Within r2SCAN, LaScW2C3 [Cm] is found to have a Sc quadrupolar coupling magnitude of 8.65 MHz and a max. NQR freq. (Sc) of 1.85 MHz.

AlH<sub>2</sub>Cl<sub>3</sub> [Cmcm, no. 63] was studied in r2SCAN+rVV10, where its H quadrupolar coupling magnitude equals 0.219 MHz and its max. NQR freq. (H) equals 0.166 MHz.

La2Pd5Cu2In [P4/mbm] was studied in r2SCAN, where its Cu quadrupolar coupling magnitude equals 32.7 MHz, its max. NQR freq. (Cu) equals 17.6 MHz, its electric field gradient (EFG) V<sub>zz</sub> at indium nuclei equals 3.93 ×10²¹ V/m², its EFG asymmetry parameter η at the In site equals 0.00, its In quadrupolar coupling magnitude equals 73.4 MHz and its max. NQR freq. (In) equals 12.2 MHz.

ZnGeAsP [I212121] was studied in r2SCAN, where its Ge quadrupolar coupling magnitude equals 2.85 MHz, its max. NQR freq. (Ge) equals 0.461 MHz, its electric field gradient (EFG) V<sub>zz</sub> at arsenic nuclei equals -18.4 ×10²¹ V/m², its EFG asymmetry parameter η at the As site equals 0.72, its As quadrupolar coupling magnitude equals 139 MHz and its max. NQR freq. (As) equals 75.1 MHz.

Within r2SCAN, Ti<sub>6</sub>BeSb<sub>2</sub> [P-62m, no. 189] is found to have a Sb quadrupolar coupling magnitude of 91.0 MHz and a max. NQR freq. (Sb) of 27.3 MHz.

LiVMoO<sub>4</sub>Cl [P2<sub>1</sub>/m, no. 11] was studied in r2SCAN+U, where its V quadrupolar coupling magnitude equals 7.13 MHz, its max. NQR freq. (V) equals 1.53 MHz, its electric field gradient (EFG) V<sub>zz</sub> at molybdenum nuclei equals 2.34 ×10²¹ V/m², its EFG asymmetry parameter η at the Mo site equals 0.26, its Mo quadrupolar coupling magnitude equals 1.24 MHz and its max. NQR freq. (Mo) equals 0.368 MHz.

CuTaF<sub>6</sub> [C2/m, no. 12] was studied in r2SCAN+rVV10, where its Ta quadrupolar coupling magnitude equals 1503 MHz and its max. NQR freq. (Ta) equals 308 MHz.

BaAu2O2 [I41/amd] was studied in r2SCAN, where its O quadrupolar coupling magnitude equals 5.27 MHz and its max. NQR freq. (O) equals 1.56 MHz.

K<sub>3</sub>NaIrO<sub>6</sub> [R-3c, no. 167] was studied in r2SCAN, where its Na quadrupolar coupling magnitude equals 4.12 MHz, its max. NQR freq. (Na) equals 2.06 MHz, its electric field gradient (EFG) V<sub>zz</sub> at oxygen nuclei equals -5.39 ×10²¹ V/m², its EFG asymmetry parameter η at the O site equals 0.92, its O quadrupolar coupling magnitude equals 3.34 MHz and its max. NQR freq. (O) equals 0.894 MHz.

Within r2SCAN+rVV10, NiTh<sub>6</sub>Cl<sub>15</sub> [Im-3m, no. 229] is found to have a Th quadrupolar coupling magnitude of 1329 MHz and a max. NQR freq. (Th) of 398 MHz.

EuThPd<sub>2</sub> [P2<sub>1</sub>/m, no. 11] was studied in r2SCAN, where its Th quadrupolar coupling magnitude equals 754 MHz and its max. NQR freq. (Th) equals 213 MHz.

Within r2SCAN+U, Mg<sub>30</sub>ZnCoO<sub>32</sub> [P4/mmm, no. 123] is found to have a Co quadrupolar coupling magnitude of 108 MHz and a max. NQR freq. (Co) of 23.1 MHz.

MnCo2AuN [P4/mmm] was studied in r2SCAN, where its Co quadrupolar coupling magnitude equals 41.8 MHz, its max. NQR freq. (Co) equals 8.86 MHz, its electric field gradient (EFG) V<sub>zz</sub> at nitrogen nuclei equals -1.09 ×10²¹ V/m², its EFG asymmetry parameter η at the N site equals 0.00, its N quadrupolar coupling magnitude equals 0.538 MHz and its max. NQR freq. (N) equals 0.404 MHz.

RbNbH2Cl8 [P-1] was studied in r2SCAN+rVV10, where its Nb quadrupolar coupling magnitude equals 10.2 MHz, its max. NQR freq. (Nb) equals 1.56 MHz, its electric field gradient (EFG) V<sub>zz</sub> at hydrogen nuclei equals 2.16 ×10²¹ V/m², its EFG asymmetry parameter η at the H site equals 0.01, its H quadrupolar coupling magnitude equals 0.149 MHz and its max. NQR freq. (H) equals 0.112 MHz.

ScIBr3 [P-1] was studied in r2SCAN+rVV10, where its I quadrupolar coupling magnitude equals 2402 MHz and its max. NQR freq. (I) equals 720 MHz.

Sr<sub>2</sub>CuAu<sub>2</sub> [Immm, no. 71] was studied in r2SCAN, where its Cu quadrupolar coupling magnitude equals 25.3 MHz and its max. NQR freq. (Cu) equals 12.7 MHz.

C<sub>4</sub>H<sub>7</sub>ClN<sub>2</sub>Na<sub>2</sub>O<sub>4</sub>S [Imma, no. 74] was studied in r2SCAN+rVV10, where its N quadrupolar coupling magnitude equals 3.04 MHz, its max. NQR freq. (N) equals 2.59 MHz, its electric field gradient (EFG) V<sub>zz</sub> at sulfur nuclei equals 20.4 ×10²¹ V/m², its EFG asymmetry parameter η at the S site equals 0.60, its S quadrupolar coupling magnitude equals 34.2 MHz and its max. NQR freq. (S) equals 18.1 MHz.

ordered Rb<sub>0.5</sub>Na<sub>1.5</sub>Ga<sub>2</sub>Se<sub>3</sub> [C2/m, no. 12] was studied in r2SCAN+rVV10, where its Ga quadrupolar coupling magnitude equals 35.1 MHz and its max. NQR freq. (Ga) equals 17.6 MHz.

Within r2SCAN, Nb2NiRh3 [Cmmm] is found to have a Ni quadrupolar coupling magnitude of 8.38 MHz and a max. NQR freq. (Ni) of 4.32 MHz.

Within r2SCAN+rVV10, TiGeTe4 [Cmc21] is found to have a Ge quadrupolar coupling magnitude of 52.0 MHz and a max. NQR freq. (Ge) of 8.57 MHz.

LaCu2GaSi [I4mm] was studied in r2SCAN, where its Cu quadrupolar coupling magnitude equals 7.03 MHz, its max. NQR freq. (Cu) equals 3.77 MHz, its electric field gradient (EFG) V<sub>zz</sub> at gallium nuclei equals 1.79 ×10²¹ V/m², its EFG asymmetry parameter η at the Ga site equals 0.00, its Ga quadrupolar coupling magnitude equals 7.38 MHz and its max. NQR freq. (Ga) equals 3.69 MHz.

Ac3Al2MoO9 [P-3m1] was studied in r2SCAN+U, where its Mo quadrupolar coupling magnitude equals 0.682 MHz and its max. NQR freq. (Mo) equals 0.205 MHz.

Li<sub>2</sub>Sc(HPO<sub>4</sub>)(PO<sub>4</sub>) [P2<sub>1</sub>, no. 4] was studied in r2SCAN, where its H quadrupolar coupling magnitude equals 0.119 MHz and its max. NQR freq. (H) equals 0.094 MHz.

Within r2SCAN, TaV<sub>2</sub>Mo<sub>2</sub> [R-3m, no. 166] is found to have a V quadrupolar coupling magnitude of 0.379 MHz, a max. NQR freq. (V) of 0.081 MHz, an electric field gradient (EFG) V<sub>zz</sub> at molybdenum nuclei of -2.53 ×10²¹ V/m², an EFG asymmetry parameter η at the Mo site of 0.00, a Mo quadrupolar coupling magnitude of 1.35 MHz and a max. NQR freq. (Mo) of 0.404 MHz.